[r2SCAN] baddeleyite-type HfO2, interstitial B atom (B_{i}), charge +1, C1 symmetry, local vibrational mode: the highest of 2 (remark: its lab check passed, but had no case like this): isotope shift of the harmonic wavenumber (¹⁰B in place of ¹¹B at the defect's B) = 34.9 cm-1, isotope shift of the harmonic wavenumber (¹⁸O in place of ¹⁶O at an O 1.41 Å from the defect's B) = -13.6 cm-1
[r2SCAN] Si, substitutional C impurity complexed with an interstitial Cl atom (C_{Si}–Cl_{i}), charge -1, Cs but nearly C3v symmetry, local vibrational mode: the highest of 3: isotope shift of the harmonic wavenumber (¹³C in place of ¹²C at the defect's C) = -22.6 cm-1
[r2SCAN] 4H-SiC (P63mc), Mg on Si's site next to interstitial C, 4H polytype, charge -2, Cs symmetry, local vibrational mode: the 2nd highest of 3, mainly a stretch of Si-C (remark: may lie within the host's longitudinal optical band): isotope shift of the harmonic wavenumber (¹³C in place of ¹²C at the defect's C) = -8.2 cm-1, isotope shift of the harmonic wavenumber (¹³C in place of ¹²C at a C 1.33 Å from the defect's C) = -8.8 cm-1